bare alpha-Al₂O₃ (0001), F atom (in C2F3O2; bonded to C, and to Al of the surface) of reacted CF3COOH (split into C2F3O2 (on Al) and H (on O)), coverage 0.73 per nm² by r2SCAN+rVV10 (remark: other products may be lower) -> F–C bond length 1.46 angstrom, F(adsorbate)-Al(surface) bond distance 2.00 angstrom, vertical distance above the highest heavy atom of the adsorbate-free surface 2.2 angstrom
Ir(111) surface with a 1/4 ML (2×2) oxygen overlayer in fcc hollow sites, F atom (bonded to C, and to Ir of the surface) of intact adsorbed hexafluorobutadiene, coverage 0.98 per nm² by r2SCAN+rVV10 (remark: at best metastable, as a reacted form is lower; a bond of the surface opens) -> F–C bond length 1.47 angstrom, F(adsorbate)-Ir(surface) bond distance 2.33 angstrom, vertical distance above the highest heavy atom of the adsorbate-free surface 1.0 angstrom
clean a-InGaZnO₄ slab, F atom (in CF; bonded to C) of reacted CF2 (split into CF (on Ga and O) and F (on Ga and Zn)), coverage 0.86 per nm² by r2SCAN+rVV10 (remark: one small patch, and a learned potential made the glass; other products may be lower) -> F–C bond length 1.32 angstrom, vertical distance above the highest heavy atom of the adsorbate-free surface 1.1 angstrom
(101) face of alpha-cristobalite SiO₂ with 2.4 O-bound trimethylsilyl groups and 2.4 OH groups per square nanometre, F atom (bonded to C of the surface; accepting an H bond from O) of reacted XeF2 (split into Xe (with no bond to the surface), F (on Si) and CH3F (with CH3 from the slab, with no bond to the surface)), coverage 0.61 per nm² by r2SCAN+rVV10 (remark: one of several forms of this termination; other products may be lower) -> F(adsorbate)-C(surface) bond distance 1.41 angstrom, H···acceptor distance of the hydrogen bond accepted from O 1.81 angstrom, vertical distance above the highest heavy atom of the adsorbate-free surface -1.9 angstrom
4H-SiC, complex of interstitial fluorine and a vanadium-on-silicon substitution, 4H polytype, charge +2, Cs symmetry by HSE06 at r2SCAN's lattice -> fluorine–carbon bond distance in the defect center 1.435 angstrom
Si(100)-(2×1) with the dangling bond of every dimer atom saturated by one H, F atom (in C5H6F3O2; bonded to C; one of 3 alike) of reacted trifluoroacetylacetone (enol) (turned into C5H6F3O2 (with H from the slab, on Si)), coverage 0.85 per nm² by r2SCAN+rVV10 (remark: other products may be lower) -> F–C bond length 1.35 angstrom, vertical distance above the highest heavy atom of the adsorbate-free surface 1.9 angstrom
bare, unpassivated NiSi(010) (space group No. 62, Pnma setting, b shortest), F atom (bonded to C; one of 6 alike) of intact adsorbed hexafluorobutadiene, coverage 0.89 per nm² by r2SCAN+rVV10 (remark: the thin slab distorts; the surface is metastable, as it has a lower form; at best metastable, as a reacted form is lower) -> F–C bond length 1.38 angstrom, vertical distance above the highest heavy atom of the adsorbate-free surface 2.0 angstrom
pristine ruthenium (0001) substrate, F atom (bonded to C; one of 3 alike) of intact adsorbed CF3, coverage 0.99 per nm² by r2SCAN+rVV10 -> F–C bond length 1.42 angstrom, vertical distance above the highest heavy atom of the adsorbate-free surface 2.3 angstrom
gaseous trifluoroacetic acid (CF3COOH), F atom (bonded to C; one of 3 alike), isolated molecule by r2SCAN+rVV10 -> F–C bond length 1.34 angstrom
amorphous HfO₂ with 6.7 OH groups/nm², F atom (bonded to C; one of 3 alike) of intact adsorbed CF3COOH, coverage 0.84 per nm² by r2SCAN+rVV10 (remark: one small patch, and a learned potential made the glass; at best metastable, as a reacted form is lower; a bond of the surface opens) -> F–C bond length 1.34 angstrom, vertical distance above the highest heavy atom of the adsorbate-free surface 1.0 angstrom
clean (1̄11) face of ZrO₂ in the monoclinic phase, F atom (in C5HF6O2; bonded to C; one of 6 alike) of reacted hexafluoroacetylacetone (enol) (split into C5HF6O2 (on Zr) and H (on O)), coverage 0.75 per nm² by r2SCAN+rVV10 (remark: other products may be lower) -> F–C bond length 1.36 angstrom, vertical distance above the highest heavy atom of the adsorbate-free surface 2.1 angstrom
Si-terminated bare CoSi₂(111) surface (outermost trilayer Si-Co-Si), F atom (bonded to C; one of 3 alike) of intact adsorbed CF3COOH, coverage 0.91 per nm² by r2SCAN+rVV10 (remark: at best metastable, as a reacted form is lower) -> F–C bond length 1.33 angstrom, vertical distance above the highest heavy atom of the adsorbate-free surface 3.1 angstrom